Within GGA-PBEsol, In randomly substituted for Cu in copper (space group Fm$\bar{3}$m) (25.0 per 100 lattice sites) (remark: the lattice partly rebuilt itself on relaxing; a cell changed shape, which a film might not allow) is found to have a typical d$_{NN}$(In–In) of 2.96 angstrom, a typical separation of In from its nearest Cu neighbour of 2.60 angstrom and a typical d$_{NN}$(Cu–Cu) of 2.45 angstrom.

In randomly substituted for Al in aluminum (space group Fm$\bar{3}$m) (25.0 per 100 lattice sites) was studied in GGA-PBEsol (remark: a cell changed shape, which a film might not allow), where its typical d$_{NN}$(In–In) equals 3.03 angstrom, its typical separation of In from its nearest Al neighbour equals 2.93 angstrom and its typical d$_{NN}$(Al–Al) equals 2.80 angstrom.